At the rev-vdW-DF2 level, cyclo[C(CHCH₃)CHCH(O)CHCHCH]* + * → cyclo[C(CHCH₂)CHCH(O)CHCHCH]* + H* over Mo(111) (remark: this method missed its lab check) shows an activation barrier from the adsorbed reactant of 0.35 eV.